Computed values

crystal  case  functional  remark  thermodynamic threshold (T = 0 K) [eV]
gas-phase ion-pair formation e⁻ + SiH3(SMe) → SiH3⁺ + SMe⁻ + e⁻  -  B2GP-PLYP-D3(BJ)//ωB97X-D3(BJ)  not checked against measurements  9.81
CHCl⁺ + CCl2 + 2e⁻ fragmentation channel of gas-phase C2HCl3 under electron impact  parent molecule: trichloroethylene  B2GP-PLYP-D3(BJ)//ωB97X-D3(BJ)  this method's mean absolute error is over its lab check's limit  14.91
the gas-phase dissociative electron attachment e⁻ + GeH(NH2)2 → GeH(NH2)⁻ + NH2  -  ωB97M-V//ωB97X-D3(BJ)  not checked against measurements  1.69
gas-phase dissociative electron attachment e⁻ + BH(OiPr) → B(OiPr) + H⁻  -  ωB97M-V//ωB97X-D3(BJ)  not checked against measurements  1.46
gas-phase DEA channel Cr(OH) + e⁻ → Cr⁻ + OH  -  CCSD(T)//ωB97X-D3(BJ)  not checked against measurements  3.13
gas-phase DEA reaction IO2 + e⁻ → IO + O⁻  -  r²SCAN-D4//ωB97X-D3(BJ)  not checked against measurements  1.17
the gas-phase dissociative ionization e⁻ + Hf(O)H2 → Hf(O)H⁺ (rearranged) + H + 2 e⁻  -  PBE0-D3(BJ)//ωB97X-D3(BJ)  not checked against measurements  10.17
gas-phase dissociative ionization e⁻ + CoCl2(NCMe) → CoCl2 + MeCN⁺ + 2 e⁻  NCMe: acetonitrile  r²SCAN-D4//ωB97X-D3(BJ)  not checked against measurements  12.60
gas-phase dissociative electron attachment e⁻ + OtBu → tBu + O⁻  parent molecule: tert-butoxyl radical  CCSD(T)//ωB97X-D3(BJ)  not checked against measurements  2.51
gas-phase dissociative ionization e⁻ + Co(CO)2(NO)(NCMe) → Co(CO)2(NO) + MeCN⁺ + 2 e⁻  NCMe: acetonitrile  B2GP-PLYP-D3(BJ)//ωB97X-D3(BJ)  not checked against measurements  13.15
gas-phase DEA channel Si(SiH3)2 + e⁻ → Si(SiH3)⁻ + SiH3  -  B2GP-PLYP-D3(BJ)//ωB97X-D3(BJ)  not checked against measurements  0.98
gas-phase dissociative ionization e⁻ + AlH2(nPr) → AlH(nPr) + H⁺ + 2 e⁻  -  r²SCAN-D4//ωB97X-D3(BJ)  not checked against measurements  17.02
the gas-phase dissociative ionization e⁻ + SnBr2I → SnBr2 + I⁺ + 2 e⁻  -  B2GP-PLYP-D3(BJ)//ωB97X-D3(BJ)  not checked against measurements  11.13
the gas-phase dissociative ionization e⁻ + AsFCl → AsCl⁺ + F + 2 e⁻  -  r²SCAN-D4//ωB97X-D3(BJ)  not checked against measurements  13.45
the gas-phase dissociative electron attachment e⁻ + LaCl3(AsH3) → LaCl3⁻ + AsH3  -  PBE0-D3(BJ)//ωB97X-D3(BJ)  not checked against measurements  -0.86
gas-phase DEA reaction SiHF2Cl + e⁻ → SiHF2 + Cl⁻  -  B2GP-PLYP-D3(BJ)//ωB97X-D3(BJ)  not checked against measurements  1.42